DFT results

PET-OMAD-S (machine-learned potential) run on VNbCSi [R3m] finished: min. optical phonon freq. at Γ (imag. as negative) = 143.3 cm-1
PET-OMat-S+D3(BJ) (machine-learned potential) run on In3P2As [Cm] finished: min. optical phonon freq. at Γ (imag. as negative) = 43.22 cm-1
PBE+D3(BJ) run on wurtzite AlSb finished: min. optical phonon freq. at Γ (imag. as negative) = 43.40 cm-1
PET-OMAD-S (machine-learned potential) run on 2H-CuInO2 [#194] finished: min. optical phonon freq. at Γ (imag. as negative) = 26.86 cm-1
PBEsol run on NaLi3H8N4 [C2], at 1.5 GPa finished: min. optical phonon freq. at Γ (imag. as negative) = -87.56 cm-1
rigid-ion Morse (force field) run on ZrO2 [P42/nmc], -1.2% biaxial strain in the (001) plane (remark: doubtful) finished: min. optical phonon freq. at Γ (imag. as negative) = 460.5 cm-1
LDA run on GaAlSb2 [P3m1] finished: min. optical phonon freq. at Γ (imag. as negative) = 42.54 cm-1
PBE+D3(BJ) run on CrF2 [P21/c], +1.2% biaxial strain in the (100) plane finished: min. optical phonon freq. at Γ (imag. as negative) = 54.35 cm-1